Calculated properties

## In6P5Sb (P3m1)
DFT-r2SCAN results
remark: without LO-TO splitting
highest Γ-point phonon frequency: 329 cm⁻¹

## magnesium mercury zinc sulfide (MgHgZn3S5) (R3m, rhombohedral)
PET-OMat-S+D3(BJ) (machine-learned potential) results
second-order elastic constant C44: 21.73 GPa
isotropic Poisson ratio (VRH): 0.336
vL (polycrystal): 4.699 km/s
transverse acoustic velocity vT in polycrystalline form: 2.335 km/s
elastic Debye temperature θD: 281.8 K

## Mn2P (P4/nmm)
DFT-r2SCAN results
remark: not the ground state
softest optical mode frequency at q = 0 (negative if unstable): 97.25 cm⁻¹

## strontium iridium oxide (SrIrO3) (Imma, orthorhombic)
DFT-PBEsol results
near-Fermi-level density of states (DOS, window half-width ≈ 0.2 eV): 0.717 states/eV per atom

## In3Ga2AsP4 (Imm2)
PET-MAD-S 1.6 (machine-learned potential) results
G_VRH: 36.78 GPa
Young's modulus E in the Hill approximation: 93.42 GPa
isotropic Poisson ratio (VRH): 0.270
Vickers hardness predicted by an empirical model: 5.553 GPa
vL (polycrystal): 4.963 km/s
transverse acoustic velocity vT in polycrystalline form: 2.785 km/s

## titanium hafnium germanide (TiHfGe) (P4/nmm, tetragonal)
PBEsol+DMFT results
highest long-lived on-site d-electron moment in the paramagnetic (PM) phase: 0.233 μB
largest instantaneous d-shell magnetic moment: 1.642 μB
quasiparticle mass enhancement: 1.159

## CsClF2 (R-3m, rhombohedral)
r2SCAN+D4 results
average volume per atom: 29.0 Å^3/atom

## ZrGeO4 (I41/a), -0.75% biaxial strain in the (001) plane
DFT-PBEsol results
calculated energy band gap: 3.98 eV

## BSe (R-3m, rhombohedral), +1.6% (0001) biaxial strain, out-of-plane dimension fixed
HSE06+D3(BJ) results
remark: doubtful: a control may not isolate what it is meant to, or may not be quite as described
calculated energy band gap: 2.42 eV

## magnesium germanide (MgGe2) (R-3m, rhombohedral), in the unit cell of MgSi2
DFT-r2SCAN results
average nearest-neighbour interatomic distance: 2.567 Å
Ge-site bond length averaged over the 3 nearest neighbours: 2.449 Å

## InB3P2Sb2 (C2)
DFT-PBEsol results
E_f: 0.20 eV per atom

## SrCaY4Ag4Au2 (Imm2, orthorhombic)
optB88-vdW results
E_f: -0.56 eV per atom